Computed values

[r2SCAN ΔSCF on r2SCAN+rVV10 geometries] bare Cu(111) surface, Cl atom (bonded to Hf) of intact adsorbed HfCl4, 1.14 nm⁻² coverage (remark: not checked against measurements): Cl 2p3/2 binding energy plus the adsorbate-free surface's work function minus the 2p3/2 binding energy of Cl bonded to Hf in gaseous HfCl₄ = -2.81 eV, Cl 2p3/2 initial-state shift vs. Hf-bound Cl in HfCl₄(g), adsorbate-free surface work function added = -0.72 eV, Cl 2p3/2 core-level shift minus its initial-state part, both relative to Cl bonded to Hf in gas-phase HfCl₄ and with the adsorbate-free surface work function added = -2.09 eV
[r2SCAN ΔSCF on r2SCAN+rVV10 geometries] Ru(0001)-p(2×2)-O (θ = 1/4, hcp sites), Cl atom (in Cl3Ti; bonded to Ti) of reacted TiCl4 (split into Cl3Ti (on O and Ru) and Cl (on Ru)), 0.99 nm⁻² coverage (remark: not checked against measurements; other products may be lower): Cl 2p3/2 binding energy plus the adsorbate-free surface's work function minus the 2p3/2 binding energy of Cl bonded to Ti in gaseous TiCl₄ = -2.71 eV, Cl 2p3/2 initial-state shift vs. Ti-bound Cl in TiCl₄(g), adsorbate-free surface work function added = -0.78 eV, Cl 2p3/2 core-level shift minus its initial-state part, both relative to Cl bonded to Ti in gas-phase TiCl₄ and with the adsorbate-free surface work function added = -1.93 eV
[PBEsol ΔSCF on r2SCAN+rVV10 geometries] bare Co(0001), Cl atom (in Cl2Si; bonded to Si; one of 2 alike) of reacted SiCl4 (split into Cl2Si (on Co) and 2 × Cl (on Co)), coverage 1.19 per nm² (remark: not checked against measurements; other products may be lower): Cl 2p3/2 binding energy plus the adsorbate-free surface's work function minus the 2p3/2 binding energy of Cl bonded to Si in gaseous SiCl₄ = -2.67 eV
[HSE06 ΔSCF on r2SCAN+rVV10 geometries] NH₂- and NH-covered beta-phase Si₃N₄(0001) (6.0 and 6.0 per nm², respectively), Cl atom (in Cl2H2NSi; bonded to Si; one of 2 alike) of the adsorbed product of the step N-SiCl3* + NH3 → N-SiCl2(NH2)* + HCl (earlier: SiCl4 binds at N-H and loses Cl as HCl), 0.67 nm⁻² coverage (remark: not checked against measurements; the product may have lower forms): Cl 2p3/2 XPS chemical shift referenced to the Cl atom bonded to Si in the free SiCl₄ molecule = -2.87 eV
[PBEsol ΔSCF on r2SCAN+rVV10 geometries] a-Al₂O₃ (7.2 OH/nm²), Cl atom (bonded to Al; accepting 2 H bonds from O) of intact adsorbed AlMe2Cl, 0.90 nm⁻² coverage (remark: not checked against measurements; one small patch, and a learned potential made the glass; the surface is metastable, as it has a lower form; a bond of the surface opens): core-level Cl 2p3/2 binding-energy shift (relative to Cl bonded to Al in gaseous AlMe2Cl) = -1.42 eV
[PBEsol ΔSCF on r2SCAN+rVV10 geometries] bare NiSi(010), in the setting Pnma, whose b is the shortest axis, Cl atom (bonded to Si of the surface) of reacted SiCl2 (split into ClSi (on Ni and Si) and Cl (on Si)), coverage 0.89 per nm² (remark: not checked against measurements; the thin slab distorts; the surface is metastable, as it has a lower form; other products may be lower): Cl 2p3/2 binding energy plus the adsorbate-free surface's work function minus the 2p3/2 binding energy of Cl bonded to Si in gaseous SiCl₂ = -2.79 eV
[PBEsol ΔSCF on r2SCAN+rVV10 geometries] bare TiSi₂ (001) substrate (C54 phase), Cl atom (bonded to Si, and to Ti of the surface; Cl-Si 2.17 Å, Cl-surface Ti 2.64 Å) of intact adsorbed Si2Cl6, 0.64 nm⁻² coverage (remark: not checked against measurements; the thin slab distorts; the surface is metastable, as it has a lower form; partly dissociated, with a bond stretched by over 18%; at best metastable, as a reacted form is lower; a bond of the surface opens): Cl 2p3/2 binding energy plus the adsorbate-free surface's work function minus the 2p3/2 binding energy of Cl bonded to Si in gaseous Si₂Cl₆ = -2.70 eV
[r2SCAN ΔSCF on r2SCAN+rVV10 geometries] bare Rh(111) surface, Cl atom (bonded to 3 Rh of the surface; one of 2 alike) of reacted Cl2 (split into 2 × Cl (on Rh)), 1.01 nm⁻² coverage (remark: not checked against measurements; other products may be lower): Cl 2p3/2 XPS chemical shift referenced to Cl bonded to Cl in gas-phase Cl₂, with the work function of the surface without adsorbate added = -4.22 eV, initial-state (IS) contribution to the Cl 2p3/2 core-electron binding energy (CEBE) shift from Cl bound to another Cl atom in gaseous Cl₂, corrected by adding the adsorbate-free substrate's work function = -0.19 eV, final-state relaxation contribution to the Cl 2p3/2 chemical shift referenced to Cl bonded to Cl in the free Cl₂ molecule with the pre-adsorption surface work function added = -4.03 eV
[PBEsol ΔSCF on r2SCAN+rVV10 geometries] hydroxylated (1̄11) surface of monoclinic HfO₂ with 2.3 terminal and 2.3 bridging OH groups per nm², Cl atom (in Cl4Mo; bonded to Mo) of the adsorbed product of the step O-H* + MoCl5 → O-MoCl4* + HCl, 0.76 nm⁻² coverage (remark: not checked against measurements; the product may have lower forms): Cl 2p3/2 XPS chemical shift referenced to the Cl atom bonded to H in the free HCl molecule = -4.04 eV
[r2SCAN ΔSCF on r2SCAN+rVV10 geometries] bare, unpassivated (100) TiN, Cl atom (in Cl2HSi; bonded to Si, and to Ti of the surface; one of 2 alike) of reacted SiHCl3 (split into Cl2HSi (on Ti) and Cl (on Ti)), 0.86 nm⁻² coverage (remark: not checked against measurements; other products may be lower): Cl 2p3/2 binding energy plus the adsorbate-free surface's work function minus the 2p3/2 binding energy of Cl bonded to Si in gaseous SiHCl₃ = -4.04 eV, Cl 2p3/2 initial-state shift vs. Si-bound Cl in SiHCl₃(g), adsorbate-free surface work function added = -1.62 eV, Cl 2p3/2 core-level shift minus its initial-state part, both relative to Cl bonded to Si in gas-phase SiHCl₃ and with the adsorbate-free surface work function added = -2.42 eV
[HSE06 ΔSCF on r2SCAN+rVV10 geometries] clean (100) surface of silicon with p(2×2) ordering of buckled dimers, Cl atom (bonded to S, and to Si of the surface; one of 2 alike) of intact adsorbed SOCl2, 0.85 nm⁻² coverage (remark: not checked against measurements; at best metastable, as a reacted form is lower; a bond of the surface opens; less sure, as electrons probably drifted into a level that the hole pulls down): Cl 2p3/2 XPS chemical shift referenced to the Cl atom bonded to S in the free SOCl₂ molecule = -2.14 eV
[RPBE ΔSCF on r2SCAN+rVV10 geometries] p(2×1)-O/Mo(110) (0.5 ML, threefold hollow), Cl atom (bonded to 3 Mo of the surface) of reacted HfCl4 (split into Cl3Hf (on Mo and O) and Cl (on Mo)), 0.89 nm⁻² coverage (remark: not checked against measurements; other products may be lower): Cl 2p3/2 binding energy plus the adsorbate-free surface's work function minus the 2p3/2 binding energy of Cl bonded to Hf in gaseous HfCl₄ = -2.23 eV
[PBEsol ΔSCF on r2SCAN+rVV10 geometries] bare Cu2O(111), Cl atom (in Cl3Hf; bonded to Hf) of the adsorbed product of the step HfCl4 → HfCl3* + Cl*, coverage 0.81 per nm² (remark: not checked against measurements; another termination may be more stable; the surface is metastable, as it has a lower form; the product may have lower forms; less sure, as electrons probably drifted into a level that the hole pulls down): Cl 2p3/2 XPS chemical shift referenced to the Cl atom bonded to Hf in the free HfCl₄ molecule = -2.59 eV
[r2SCAN ΔSCF on r2SCAN+rVV10 geometries] bare, unpassivated (110) RuAl, Cl atom (bonded to Si; one of 2 alike) of intact adsorbed SiCl4, 1.00 nm⁻² coverage (remark: not checked against measurements; at best metastable, as a reacted form is lower; a charge-transfer final state, so the main line may lie higher): Cl 2p3/2 binding energy plus the adsorbate-free surface's work function minus the 2p3/2 binding energy of Cl bonded to Si in gaseous SiCl₄ = -1.09 eV, Cl 2p3/2 core-level shift minus its initial-state part, both relative to Cl bonded to Si in gas-phase SiCl₄ and with the adsorbate-free surface work function added = -1.96 eV
[r2SCAN ΔSCF on r2SCAN+rVV10 geometries] amorphous SiO₂ surface at a coverage of 4.1 Si-CH₃ groups per nm², Cl atom (bonded to Si of the surface) of reacted HfCl4 (split into Cl3Hf (on O) and Cl (on Si)), 0.69 nm⁻² coverage (remark: not checked against measurements; one small patch, and a learned potential made the glass; other products may be lower): Cl 2p3/2 XPS chemical shift referenced to the Cl atom bonded to Hf in the free HfCl₄ molecule = -1.42 eV, Cl 2p3/2 binding-energy shift excluding final-state relaxation, relative to Cl bound to Hf in gaseous HfCl₄ = -0.93 eV, electronic relaxation part of the chlorine 2p3/2 XPS shift, referenced to Cl attached to Hf in HfCl₄ vapour = -0.49 eV
[r2SCAN ΔSCF on r2SCAN+rVV10 geometries] bare, unpassivated (100) MgO, Cl atom (bonded to Si, and to Mg of the surface; one of 2 alike) of intact adsorbed SiH2Cl2, 0.71 nm⁻² coverage (remark: not checked against measurements; a bond of the surface opens): Cl 2p3/2 XPS chemical shift referenced to the Cl atom bonded to Si in the free SiH₂Cl₂ molecule = -3.43 eV, Cl 2p3/2 binding-energy shift excluding final-state relaxation, relative to Cl bound to Si in gaseous SiH₂Cl₂ = -2.15 eV, electronic relaxation part of the chlorine 2p3/2 XPS shift, referenced to Cl attached to Si in SiH₂Cl₂ vapour = -1.28 eV
[HSE06 ΔSCF on r2SCAN+rVV10 geometries] Si₀.₅Ge₀.₅(100)-p(2×2) (clean, asymmetric-dimer model), Cl atom (bonded to Si of the surface) of reacted MoO2Cl2 (split into ClMoO2 (on Ge and Si) and Cl (on Si)), 0.82 nm⁻² coverage (remark: not checked against measurements; one random arrangement of the alloy; other products may be lower): Cl 2p3/2 XPS chemical shift referenced to the Cl atom bonded to Mo in the free MoO₂Cl₂ molecule = -3.09 eV
[PBEsol ΔSCF on r2SCAN+rVV10 geometries] bare, unpassivated (110) NiAl, Cl atom (bonded to B) of intact adsorbed BCl3, 1.08 nm⁻² coverage (remark: not checked against measurements): Cl 2p3/2 binding energy plus the adsorbate-free surface's work function minus the 2p3/2 binding energy of Cl bonded to B in gaseous BCl₃ = -3.20 eV
[HSE06 ΔSCF on r2SCAN+rVV10 geometries] hydroxylated β-Ga₂O₃(010) at a terminal OH coverage of 5.8 nm⁻² and a bridging OH coverage of 5.8 nm⁻², Cl atom (in Cl3Hf; bonded to Hf; one of 2 alike) of the adsorbed product of the step O-H* + HfCl4 → O-HfCl3* + HCl, 0.73 nm⁻² coverage (remark: not checked against measurements; the product may have lower forms): Cl 2p3/2 XPS chemical shift referenced to the Cl atom bonded to Hf in the free HfCl₄ molecule = -2.34 eV
[PBEsol ΔSCF on r2SCAN+rVV10 geometries] bare, unpassivated (110) GaAs, Cl atom (in Cl3Si; bonded to Si; one of 3 alike) of reacted SiCl4 (split into Cl3Si (on As) and Cl (on Ga)), 0.74 nm⁻² coverage (remark: not checked against measurements; other products may be lower): Cl 2p3/2 XPS chemical shift referenced to the Cl atom bonded to Si in the free SiCl₄ molecule = -1.79 eV
[PBEsol ΔSCF on r2SCAN+rVV10 geometries] bare, unpassivated amorphous InGaZnO₄, Cl atom (bonded to Mo, and to Zn of the surface) of intact adsorbed MoO2Cl2, 0.86 nm⁻² coverage (remark: not checked against measurements; one small patch, and a learned potential made the glass; partly dissociated, with a bond stretched by over 18%; at best metastable, as a reacted form is lower): Cl 2p3/2 XPS chemical shift referenced to the Cl atom bonded to Mo in the free MoO₂Cl₂ molecule = -1.28 eV
[r2SCAN ΔSCF on r2SCAN+rVV10 geometries] bare Pd(111), Cl atom (bonded to 3 Pd of the surface) of the adsorbed product of the step MoO2Cl2 → MoO2Cl* + Cl*, coverage 0.95 per nm² (remark: not checked against measurements; the product may have lower forms): Cl 2p3/2 binding energy plus the adsorbate-free surface's work function minus the 2p3/2 binding energy of Cl bonded to Mo in gaseous MoO₂Cl₂ = -3.31 eV, Cl 2p3/2 initial-state shift vs. Mo-bound Cl in MoO₂Cl₂(g), adsorbate-free surface work function added = -0.06 eV, Cl 2p3/2 core-level shift minus its initial-state part, both relative to Cl bonded to Mo in gas-phase MoO₂Cl₂ and with the adsorbate-free surface work function added = -3.25 eV
[r2SCAN ΔSCF on r2SCAN+rVV10 geometries] Si-terminated (0001) surface of 4H-SiC with one hydrogen atom adsorbed on each terminal Si, Cl atom (in Cl3Hf; bonded to Hf; Cl-Hf 2.33 Å) of the adsorbed product of the step Si-H* + HfCl4 → Si-HfCl3* + HCl, 1.02 nm⁻² coverage (remark: not checked against measurements; the product may have lower forms): Cl 2p3/2 XPS chemical shift referenced to the Cl atom bonded to Hf in the free HfCl₄ molecule = -2.06 eV, Cl 2p3/2 binding-energy shift excluding final-state relaxation, relative to Cl bound to Hf in gaseous HfCl₄ = -0.61 eV, electronic relaxation part of the chlorine 2p3/2 XPS shift, referenced to Cl attached to Hf in HfCl₄ vapour = -1.45 eV
[r2SCAN ΔSCF on r2SCAN+rVV10 geometries] adsorbate-free wurtzite-type ZnO(101̄0), Cl atom (in Cl3Hf; bonded to Hf, and to Zn of the surface; one of 2 alike) of the adsorbed product of the step HfCl4 → HfCl3* + Cl*, 0.75 nm⁻² coverage (remark: not checked against measurements; the product may have lower forms): Cl 2p3/2 XPS chemical shift referenced to the Cl atom bonded to Hf in the free HfCl₄ molecule = -1.59 eV, Cl 2p3/2 binding-energy shift excluding final-state relaxation, relative to Cl bound to Hf in gaseous HfCl₄ = -0.29 eV, electronic relaxation part of the chlorine 2p3/2 XPS shift, referenced to Cl attached to Hf in HfCl₄ vapour = -1.30 eV
[HSE06 ΔSCF on r2SCAN+rVV10 geometries] bare, unpassivated (110) InP, Cl atom (bonded to Hf; one of 2 alike) of intact adsorbed HfCl4, 0.68 nm⁻² coverage (remark: not checked against measurements): Cl 2p3/2 XPS chemical shift referenced to the Cl atom bonded to Hf in the free HfCl₄ molecule = -2.53 eV
[HSE06 ΔSCF on r2SCAN+rVV10 geometries] bare, unpassivated (101̄0) AlN, Cl atom (bonded to Mo) of intact adsorbed MoO2Cl2, 1.08 nm⁻² coverage (remark: not checked against measurements; partly dissociated, with a bond stretched by over 18%; at best metastable, as a reacted form is lower; less sure, as electrons probably drifted into a level that the hole pulls down): Cl 2p3/2 XPS chemical shift referenced to the Cl atom bonded to Mo in the free MoO₂Cl₂ molecule = -2.39 eV
[PBEsol ΔSCF on r2SCAN+rVV10 geometries] bare Ir(111) surface, Cl atom (bonded to 3 Ir of the surface) of adsorbed atomic Cl, 0.98 nm⁻² coverage (remark: not checked against measurements): Cl 2p3/2 binding energy plus the adsorbate-free surface's work function minus the 2p3/2 binding energy of Cl bonded to H in gaseous HCl = -2.78 eV
[HSE06 ΔSCF on r2SCAN+rVV10 geometries] hydroxyl-terminated bixbyite In₂O₃(111) with 3.4 bridging OH groups per square nanometer, Cl atom (in Cl3Hf; bonded to Hf; one of 3 alike) of the adsorbed product of the step O-H* + HfCl4 → O-HfCl3* + HCl, 0.56 nm⁻² coverage (remark: not checked against measurements; the product may have lower forms): Cl 2p3/2 XPS chemical shift referenced to the Cl atom bonded to Hf in the free HfCl₄ molecule = -3.03 eV
[PBEsol ΔSCF on r2SCAN+rVV10 geometries] clean (1̄11) face of ZrO₂ in the monoclinic phase, Cl atom (in Cl3Si; bonded to Si) of reacted SiCl4 (split into Cl3Si (on O and Zr) and Cl (on Zr)), 0.75 nm⁻² coverage (remark: not checked against measurements; other products may be lower): Cl 2p3/2 XPS chemical shift referenced to the Cl atom bonded to Si in the free SiCl₄ molecule = -1.08 eV